Computed values

Task: estimate the PBEsol result for trigonal Cu₅NiRh₄ [P3m1] (+0.5% biaxial strain in the (0001) plane).
Answer: spin polarisation near the Fermi level -13.30 %, largest spin moment on one atom 0.640 μB, energy relative to the unstrained cell 0.870 meV/atom and mean in-plane stress, positive in tension 2.067 GPa

Task: estimate the AM05 result for tetragonal AuPtK₅O₂ [P4/mmm].
Answer: bulk modulus 29 GPa

Task: estimate the vdW-DF-C09 result for orthorhombic CrFCl₂ [Immm].
Answer: lowest optical phonon at the zone centre (negative if imaginary) 133.3 cm⁻¹

Task: estimate the BEEF-vdW result for TiHfSn2S8 [P2/m] (on the lattice of TiVSn2S8).
Answer: density of states within about 0.4 eV of the Fermi level 0.166 states/eV per atom

Task: estimate the r2SCAN result for rhombohedral CuMn₂C [R3̄m].
Answer: formation energy 0.00 eV/atom

Q: What does HSE06 give for tetragonal MnLaGe [P4/nmm] (+2% uniaxial strain along [001])?
A: The computed band gap is 0.00 eV.

Q: What does r2SCAN+rVV10 give for Mn2SbN [P-6m2] (remark: not the ground state)?
A: The magnetic moment is 1.96 μB/atom.

Task: estimate the EAM (force field) result for rhombohedral Mo₃Ta₄ [R3m] (remark: without LO-TO splitting).
Answer: highest zone-center phonon 216 cm-1

Task: estimate the r2SCAN result for trigonal germanium diselenide (GeSe₂) [P3₁21] (remark: doubtful: the cell is unstable against strain in DFT).
Answer: elastic constant C44 16.78 GPa, Poisson's ratio (Hill average) 0.295, longitudinal speed of sound in a polycrystal 2.998 km/s, transverse speed of sound in a polycrystal 1.617 km/s and elastic Debye temperature 178.3 K

Q: What does r2SCAN give for Ga7As3Bi4 [R3m]?
A: The density is 6.579 g/cm³, the mean distance to the nearest neighbour is 2.579 Å, the lattice constant a is 4.286 Å, the lattice constant c is 73.72 Å and the mean distance from the Ga site to its 4 nearest neighbours is 2.630 Å.

Q: What does PBEsol+DMFT give for cubic Au₃Cr [Pm3̄m]?
A: The largest lasting moment of a d shell in the paramagnet is 4.486 μB and the largest instantaneous moment of a d shell is 4.547 μB.

Q: What does r2SCAN+D3(BJ) give for trigonal sulfur (S) [P3₂21]?
A: The hole mass (harmonic mean over directions) is 1.453 m_e.